[r2SCANh] lithium beryllium aluminum fluoride (LiBeAlF6) in P312, #149: volume = 8.3 Å³/atom